[hybrid DFT (HSE06)] Ba3Mg3In2Ga [P-62m], (11-20) biaxial strain, ε = +3%: density of states within about 0.2 eV of the Fermi level = 0.762 states/eV per atom, mean in-plane stress, positive in tension = 1.199 GPa
[DFT (r2SCAN)] Na4Si3Ge [Pmm2], lattice fixed to that of Na4Ga3Ge (remark: doubtful: it relaxed to a cell whose proportions differ from the given one's by over 8%): density of states within about 0.2 eV of the Fermi level = 0.432 states/eV per atom